Simulation summary

DFT-PBEsol run on Cu1 Mg1 P1 (100) (Pnma, orthorhombic), t_film = 9.7 Å finished: surface energy = 1.0 J/m²
DFT-PBE run on Au2 Cd1 Hf1 Sn2 (112̄0) (R3m, rhombohedral), t_film = 4.6 Å finished: surface energy = 0.8 J/m²
DFT-PBE run on Al2 Ga1 P3 (112̄0) (P3m1, trigonal), t_film = 5.8 Å finished: ionization energy = 5.6 eV
DFT (r2SCAN) run on C3 Nb1 Ta1 Ti1 (I4mm, tetragonal), neutral C vacancy defect (next to 1 Nb, 1 Ta and 4 Ti), 30 atoms per supercell finished: mean outward shift of the defect site's first shell of neighbours = 0.126 Å, largest shift of a host atom = 0.161 Å
rSCAN run on hcp Fe (0001), t_film = 5.8 Å (remark: doubtful) finished: density of states within about 0.2 eV of the Fermi level = 1.215 states/eV per atom
SevenNet-l3i5 (machine-learned potential) run on Ga1 In1 O4 Zn1 (R3m, rhombohedral), Hg replacing Ga, 1 out of 4 finished: substitution energy = 5.2 eV
DFT (r2SCAN) run on Nb6AlGa (Pm-3) finished: density = 7.851 g/cm³, mean distance to the nearest neighbour = 2.633 Å, lattice constant a = 5.172 Å, mean distance from Ga to its 12 nearest neighbours = 2.900 Å, mean distance from Al to its 12 nearest neighbours = 2.883 Å
DFT-PBE run on TlInP2 (R3m) (remark: without LO-TO splitting) finished: highest zone-center phonon = 298 cm⁻¹
MS2 run on rhombohedral BN, atomically thin sheet, 2-layer slab (remark: doubtful) finished: electron effective mass = 0.49 electron masses
HSE06@PBE run on Bi1 Sb1 Se2 Te1 (R3m, rhombohedral), atomically thin sheet, 2-layer slab (remark: doubtful) finished: ionization energy = 4.8 eV
PET-OMat-S (machine-learned potential) run on Al6 Co7 Ti1 (P4/mmm, tetragonal) finished: formation energy = -0.6 eV per atom
DFT (r2SCAN) run on Ga2Al2SbAs3 (R3m), (11-20) surface, 6.2 Å film (remark: doubtful: it includes the strain energy of another functional's geometry) finished: surface energy = 0.7 J/m²
DFT-PBE run on Al8 Ti3 (C2/m, monoclinic) finished: formation energy = -0.3 eV per atom
r2SCAN+D3(BJ) run on corundum-type Rh₂O₃ (0001), t_film = 4.7 Å finished: work function = 5.2 eV
DFT (r2SCAN) run on ordered Sc₀.₅Ga₀.₅N (P3m1, trigonal) finished: lattice constant a = 3.373 Å, lattice constant c = 5.266 Å, density = 4.568 g/cm³, mean distance to the nearest neighbour = 1.990 Å, shortest distance between two atoms = 1.946 Å
DFT-PBE run on Ni2 Si1 Zn3 (Fd3̄m, cubic), neutral N interstitial, 24 atoms per supercell finished: density of states within about 0.4 eV of the Fermi level = 0.356 states/eV per atom
DFT (LDA) run on Mg3 Ni1 O4 (Pm3̄m, cubic) (remark: not the ground state) finished: density of states within about 0.4 eV of the Fermi level = 0.228 states/eV per atom, largest spin moment on one atom = 0.000 μB
DFT (r2SCAN) run on Fe1 Ni1 (112̄0) (P6̄m2, hexagonal), t_film = 4.9 Å finished: work function = 4.2 eV
PBE+D3(BJ) run on Mo2S3Se (C2/m) finished: calculated smallest direct gap = 1.398 eV
DFT-PBE run on CdZn4O5 (Cm), neutral O vacancy (site 2 of 5), 30-atom cell, from the pure elements finished: formation energy = 3.3 eV
DFT-PBEsol run on F1 Mg1 N1 Zn1 (P6̄m2, hexagonal) finished: volume = 12 Å³ per atom
revPBE run on Co (111) (Fm3̄m, cubic), t_film = 12.2 Å finished: density of states within about 0.2 eV of the Fermi level = 0.963 states/eV per atom, spin polarisation near the Fermi level = -69.46 %, largest spin moment on one atom = 1.839 μB
SCAN run on ordered Ga₀.₈Al₀.₂P (100) (Imm2, orthorhombic), t_film = 7.8 Å (remark: doubtful: it includes the strain energy of another functional's geometry) finished: surface energy = 0.9 J/m²
DFT-PBE run on Al4 Cu1 Pt1 (I422, tetragonal), Pb replacing Al, 1 out of 16 finished: density of states within about 0.4 eV of the Fermi level = 0.370 states/eV per atom